Ge2ZnO2BrCl in No. 2 by LDA (remark: doubtful: it includes the strain energy of another functional's geometry) => energy of mixing from Ge2ZnO2Cl2 and Ge2ZnO2Br2 in the C2/m structure 1.936 meV/atom